Calculated properties

MACE-MPA-0 (machine-learned potential) gives Be2AlGaSi2As6 (space group P1) (remark: without LO-TO splitting) a highest phonon wavenumber at q = 0 (without LO–TO splitting) of 497 cm-1.
GFN1-xTB (tight binding) predicts that Mo2Se (space group P-3m1) (remark: doubtful: it relaxed to a cell whose proportions differ from the given one's by over 8%; without LO-TO splitting) has a highest phonon wavenumber at q = 0 (without LO–TO splitting) of 691 cm-1.
HSE03 predicts that KVN2 (space group Fd-3m) (remark: without LO-TO splitting) has a highest phonon wavenumber at q = 0 (without LO–TO splitting) of 1131 cm-1.
MACE-MPA-0 (machine-learned potential) gives Ca4O2TeSe (space group Amm2) (remark: without LO-TO splitting) a highest phonon wavenumber at q = 0 (without LO–TO splitting) of 379 cm-1.
PET-OMat-S+D3(BJ) (machine-learned potential) gives C4H3N3 (space group Pc) (remark: without LO-TO splitting) a highest phonon wavenumber at q = 0 (without LO–TO splitting) of 3195 cm-1.
DFT-PBEsol predicts that YCo2Ge2 (space group I4/mmm) (remark: without LO-TO splitting) has a highest phonon wavenumber at q = 0 (without LO–TO splitting) of 310 cm-1.
PET-OMat-S+D3(BJ) (machine-learned potential) gives Ag2GaAsSe4 (space group I-4) (remark: without LO-TO splitting) a highest phonon wavenumber at q = 0 (without LO–TO splitting) of 223 cm-1.
SevenNet-0 (machine-learned potential) gives YGG (Y3Ga5O12) (remark: without LO-TO splitting) a highest phonon wavenumber at q = 0 (without LO–TO splitting) of 694 cm-1.
SevenNet-l3i5 (machine-learned potential) predicts that Zr4InSiC2 (space group P-6m2) (remark: without LO-TO splitting) has a highest phonon wavenumber at q = 0 (without LO–TO splitting) of 495 cm-1.
SevenNet-0+D3(BJ) (machine-learned potential) gives Kr (space group P6_3/mmc) (uniaxial strain ∥ [1-100]: +1%) (remark: without LO-TO splitting) a highest phonon wavenumber at q = 0 (without LO–TO splitting) of 45 cm-1.
PET-OMat-S (machine-learned potential) predicts that VRuCoPt (space group Pmmm) (remark: without LO-TO splitting) has a highest phonon wavenumber at q = 0 (without LO–TO splitting) of 235 cm-1.
DFT-r2SCAN predicts that Sc4FeZn3 (space group P4/mmm) (remark: without LO-TO splitting) has a highest phonon wavenumber at q = 0 (without LO–TO splitting) of 300 cm-1.
DFT-PBEsol gives Cd3Hg2S3Te2 (space group I-4m2) (remark: without LO-TO splitting) a highest phonon wavenumber at q = 0 (without LO–TO splitting) of 259 cm-1.
MACE-MPA-0 (machine-learned potential) predicts that Fe2Co5 (space group Immm) (remark: without LO-TO splitting) has a highest phonon wavenumber at q = 0 (without LO–TO splitting) of 218 cm-1.
DFT (LDA) gives Al3PtAu2 (space group P4/mmm) (remark: without LO-TO splitting) a highest phonon wavenumber at q = 0 (without LO–TO splitting) of 315 cm-1.
DFT-PBEsol gives CaAl2S4 (space group I422) (-1.6% uniaxial strain along [100]) (remark: without LO-TO splitting) a highest phonon wavenumber at q = 0 (without LO–TO splitting) of 508 cm-1.
MACE-MPA-0 (machine-learned potential) gives CsTiI3 (space group P6_3/mmc) (remark: without LO-TO splitting) a highest phonon wavenumber at q = 0 (without LO–TO splitting) of 165 cm-1.
EAM (force field) gives FeCo3Pt (space group P2_1/m) (remark: without LO-TO splitting) a highest phonon wavenumber at q = 0 (without LO–TO splitting) of 287 cm-1.
PET-OMat-S (machine-learned potential) predicts that Cs2VF2I4 (space group I4/mmm) (remark: without LO-TO splitting) has a highest phonon wavenumber at q = 0 (without LO–TO splitting) of 688 cm-1.
DFT-PBEsol predicts that Nb2SSi (space group P6_3/mmc) (remark: without LO-TO splitting) has a highest phonon wavenumber at q = 0 (without LO–TO splitting) of 400 cm-1.
MACE-MPA-0 (machine-learned potential) gives FePd6Ni (space group P4/mmm) (remark: without LO-TO splitting) a highest phonon wavenumber at q = 0 (without LO–TO splitting) of 210 cm-1.
MACE-MPA-0 (machine-learned potential) predicts that LuMnAl (space group Imma) (remark: without LO-TO splitting) has a highest phonon wavenumber at q = 0 (without LO–TO splitting) of 286 cm-1.
PET-OMat-S (machine-learned potential) predicts that Mg4Pt3Al (space group P4/mmm) (remark: without LO-TO splitting) has a highest phonon wavenumber at q = 0 (without LO–TO splitting) of 328 cm-1.
MACE-MPA-0 (machine-learned potential) gives Pt3Tl7 (space group Im-3m) (remark: without LO-TO splitting) a highest phonon wavenumber at q = 0 (without LO–TO splitting) of 115 cm-1.
SevenNet-0 (machine-learned potential) gives Co9B2Ge4 (space group I-42m) (remark: without LO-TO splitting) a highest phonon wavenumber at q = 0 (without LO–TO splitting) of 547 cm-1.
PET-OMat-S (machine-learned potential) gives HgPbZn2S3Se (space group Cm) (remark: without LO-TO splitting) a highest phonon wavenumber at q = 0 (without LO–TO splitting) of 298 cm-1.
DFT-PBEsol predicts that CuWSe4 (space group P2/c) (remark: without LO-TO splitting) has a highest phonon wavenumber at q = 0 (without LO–TO splitting) of 244 cm-1.
r2SCAN+D3(BJ) predicts that LaAsO3 (space group R3m) (remark: doubtful: it relaxed to a cell whose proportions differ from the given one's by over 8%; without LO-TO splitting) has a highest phonon wavenumber at q = 0 (without LO–TO splitting) of 750 cm-1.
MACE-MPA-0 (machine-learned potential) gives Mn3FeNi2 (space group P4/mmm) (remark: without LO-TO splitting) a highest phonon wavenumber at q = 0 (without LO–TO splitting) of 233 cm-1.
EAM (force field) predicts that CoNiAl6 (space group P-6m2) (remark: without LO-TO splitting) has a highest phonon wavenumber at q = 0 (without LO–TO splitting) of 272 cm-1.
SevenNet-0 (machine-learned potential) predicts that Fe2CoNi (space group P4/mmm) (remark: without LO-TO splitting) has a highest phonon wavenumber at q = 0 (without LO–TO splitting) of 268 cm-1.
PET-OMat-S (machine-learned potential) predicts that LuFeGa5 (space group P4/mmm) (remark: without LO-TO splitting) has a highest phonon wavenumber at q = 0 (without LO–TO splitting) of 271 cm-1.